DFT results

TASK on r2SCAN geometries predicts that GaP (F-43m) at 6.25% Be occupancy of the Ga site (1.5×10²¹ Be atoms per cm³) (periodic charge-neutral doping, pristine r2SCAN lattice constants, SOC not included) (remark: the same calculation in HSE06 missed its lab check) has an optical effective mass of the valence-band holes of 0.470 m₀ and a Drude plasma frequency of 2.13 eV.

r2SCAN gives 4H-SiC (P63mc) at a substitutional O doping level of 7.6×10²⁰/cm³ (1.56% of Si lattice sites) (q = 0 dopants repeated periodically, hexagonal site bonded to 4 C, r2SCAN lattice constants of the undoped host, Cₛ site symmetry, spin-orbit omitted) (remark: not checked against measurements; another form is close in energy, and other methods may prefer it) a doping-induced shift of the lowest level of the split valence band edge (minority spin) of -0.343 eV, a spectral weight of the lowest-energy component of the split valence band maximum in the minority-spin channel of 9 %, a shift of the second-lowest minority-spin VBM-derived level upon doping of 0.011 eV, a spectral weight of the second-lowest VBM-derived level (minority spin) of 43 %, a shift of the third-lowest sublevel of the split valence band maximum upon doping, minority-spin channel of 0.123 eV and a spectral weight of the third-lowest level into which the valence band edge splits, minority spin of 38 %.

DD-r2SCAN predicts that Zn replacing Hf in zircon-type HfSiO₄ (total magnetic moment 2 μB for q = +2 and 1 μB for q = +1) (remark: the same atoms are lower as another defect) has a (2+/+) defect level above the top of the valence band of 0.82 eV and a (2+/+) defect level below the bottom of the conduction band of 7.76 eV.

r2SCAN+rVV10 predicts that the reaction O-H* + WF6 → O-WF5* + HF (first ligand exchange) on α-quartz SiO2(10-10) with 7.6 vicinal silanols per nm² (1.31 nm² cell) has a Bader charge on the reacting W atom in the transition state of 3.46 e and a Bader charge on the reacting F atom in the transition state of -0.69 e.

r2SCAN predicts that a Ga atom (bonded to 4 O; to 5 O without the defect; 3.86 Å from the defect) at an O vacancy (charge +2; the missing O was bonded to 2 Ga and 1 Zn; nearest metals Ga at 1.6 Å, Ga at 2.0 Å, Zn at 2.4 Å, Ga at 3.3 Å and Zn at 3.3 Å) in amorphous In-Ga-Zn oxide (In:Ga:Zn = 1:3:6) (remark: such values missed their lab check; a learned potential made the glass; includes a lasting rearrangement of the glass) has a NQCC C_Q for Ga-71 of -18.6 MHz and a η_Q of 0.73.

HSE06 gives an O vacancy near the interface of Si2N2O on Si(001) (1.9 Å into the amorphous Si2N2O from interface 1, at a site bonded to 2 Si) (remark: one site in one model; one charge is only metastable; this method missed its lab check) an ε(+1/0) − E_VBM, a-Si₂N₂O of -0.50 eV and a trap depth below the conduction band of amorphous Si₂N₂O, +1/0 transition of 5.50 eV.

r2SCAN+rVV10 gives the band of the Si-H stretch of SiH3 bonded to O (the highest in wavenumber of 3 such; one mode per cell) at the reacting site after the step O-H* + SiH3(NiPr2) → O-SiH3* + HNiPr2 on InGaZnO₄ (amorphous, surface OH: 6.9 nm⁻²) (1.2 nm² per periodic cell) (remark: such values missed their lab check in r2SCAN+rVV10; one small patch, and a learned potential made the glass; the product may have lower forms) a harmonic wavenumber of 2231 cm^-1, a Morse-estimated fundamental ν_01 of 2153 cm^-1 and a harmonic frequency with H replaced by D of 1606 cm^-1.

RPBE predicts that a single Rh atom adsorbed at the B step edge (triangular microfacet) of Hf(0001) (remark: the same calculation in r2SCAN+rVV10 missed its lab check on barriers) has an E_a for hopping on the upper terrace of 0.283 eV, an additional step-edge barrier for hopping down, taken as descent saddle energy minus terrace saddle energy of 1.188 eV and an Ehrlich-Schwoebel (ES) barrier, exchange mechanism, as descent saddle minus terrace saddle of 0.325 eV.

HSE06 on r2SCAN geometries predicts that an In atom (bonded to 6 O; 3.61 Å from the defect) at two interstitial H from a split H2 (charge 0; as one H on metal and a hydroxyl; the metals nearest to either H are Zn at 1.6 Å, Zn at 2.4 Å, In at 2.5 Å, Zn at 2.6 Å and In at 2.7 Å) in amorphous InZnO_x (In/Zn = 2/1) (remark: such values missed their lab check, which had only other elements; a learned potential made the glass) has a QCC C_Q for In-115 of -203 MHz.

PBEsol on HSE06 geometries predicts that Y on Hf's site next to interstitial H in HfZrO4 (Pc) (polar orthorhombic phase, Hf and Zr in alternate (001) planes, charge -1, spin 1/2, about C1 symmetry, nucleus: Zr with 7 O at 2.03 to 2.30 Å, 3.55 Å from the atom with the most spin) (remark: this charge is never the stable one) has a spin density integrated over the atom's Voronoi cell of 0.010 electrons.

r2SCAN ΔSCF predicts that an As vacancy defect neighboring Be replacing Al in AlAs (charge 0, atom: As with 1 Be at 2.22 Å and 3 Al at 2.45 to 2.46 Å, 2.2 Å from the defect) (remark: such values missed their lab check; one k-point can split like atoms by about 0.3 eV) has an As 3d BE shift vs. pristine crystal of -0.13 eV, an As 3d BE shift due to initial-state effects, relative to the perfect lattice of -0.16 eV and a final-state term of the As 3d CLS (referenced to the defect-free bulk) of 0.03 eV.

RPBE//rev-vdW-DF2 gives the reaction of adsorbed N,N'-diisopropylacetamidinate with adsorbed H₂O₂ to give adsorbed N,N'-diisopropylacetamidine and adsorbed OOH on Co(0001) (HiPr-amd: N,N'-diisopropylacetamidine, iPr-amd: N,N'-diisopropylacetamidinate) (remark: the path may rise further; only an estimate, as no saddle converged; a reactant or product has no intact minimum; further bonds break past the saddle) an energy barrier measured from the isolated adsorbed reactants of 0.80 eV.